AlN₂Sc (No. 156) was studied in WC (remark: doubtful), where its reciprocal of the direction-averaged inverse hole effective mass equals 4.712 mₑ.
Within DFT (LDA), Mg₂O₆SnZr (No. 123) (remark: doubtful) is found to have an average ε_∞ of 4.595.
Within RPBE, HfO₆Pb₂Zr (No. 160) (under 1.5 GPa) is found to have an average electron effective mass of 0.36 mₑ.
TiW₄ (No. 12) was studied in EAM (force field), where its atomic volume equals 16.2 A^3/atom.
Within DFT (LDA), AgZn (No. 123) (remark: doubtful: the k-mesh, or the interpolation on it, may be too coarse) is found to have an average Fermi velocity of 15.27 10⁵ m/s and a total energy with respect to the CsCl structure type of -1.04 meV per atom.
Within PET-OMat-S (machine-learned potential), C₅NNb₆ (No. 12) is found to have a wavenumber of the lowest-lying optical phonon at the Brillouin zone centre (negative if imaginary) of 109.2 cm-1.
Within DFT-PBE, InAlO3 (R3c) (+1% biaxial strain in the (0001) plane) is found to have an atomic volume of 10.7 A^3/atom.
Within PET-OMat-S (machine-learned potential), GePd₂Si (No. 11) (+1.2% isotropic strain within the (001) plane) is found to have an atomic volume of 16.0 A^3/atom.
MoNiPt (No. 44) was studied in DFT-PBEsol, where its formation energy from the elements equals -0.27 eV per atom.
Na2La2V3O10 (I4/mmm) was studied in PBE+U, where its magnetization M equals 0.18 μ_B/atom.
Within PET-OMat-S (machine-learned potential), Al₃As₃Ga₂P₂ (No. 8) is found to have an atomic volume of 22.5 A^3/atom.
PbS₂Zn (No. 8) ((010) biaxial strain, ε_∥ = +1.5%, ε_⊥ = 0) was studied in DFT-PBEsol, where its reciprocal of the direction-averaged inverse hole effective mass equals 0.514 mₑ, its energy difference ΔE with respect to the unstrained lattice equals 1.346 meV per atom and its average of the two in-plane principal stresses (tension taken as positive) equals 0.984 GPa.